{"compound": "L12 Pd3Pt", "method": "PBE", "K0 [GPa]": 189}
{"compound": "HfTa2Mo2C5", "space_group": "C2/m", "method": "MACE-MPA-0 (machine-learned potential)", "K0 [GPa]": 332}
{"compound": "beta-gallium(III) nitride", "method": "optB88-vdW", "K0 [GPa]": 161, "experimental value": "GaN (wurtzite, P63mc): bulk modulus 207 GPa (single crystal, X-ray diffraction)"}
{"compound": "ZrTi5N6", "space_group": "C2/m", "method": "PBEsol", "K0 [GPa]": 288}
{"compound": "TiTaNbC3", "space_group": "Imm2", "method": "MACE-MPA-0 (machine-learned potential)", "K0 [GPa]": 322}
{"compound": "In3Se2S", "space_group": "Cm", "method": "PET-MAD-S 1.6+D3(BJ) (machine-learned potential)", "K0 [GPa]": 30}
{"compound": "Al2CS", "space_group": "P3m1", "method": "PET-MAD-S 1.6+D3(BJ) (machine-learned potential)", "K0 [GPa]": 100}
{"compound": "BaNaCuO2", "space_group": "C2/c", "method": "PBE", "K0 [GPa]": 45}
{"compound": "Al6AsP2Sb3", "space_group": "P31m", "method": "PBEsol", "K0 [GPa]": 64}
{"compound": "ordered Al0.75Ga0.25As", "space_group": "P-43m", "method": "PW91", "K0 [GPa]": 67}
{"compound": "HfWN2", "space_group": "P-6m2", "method": "LDA", "K0 [GPa]": 339}
{"compound": "MnBi2Se2Te2", "space_group": "R-3m", "method": "SevenNet-l3i5+D3(BJ) (machine-learned potential)", "K0 [GPa]": 40}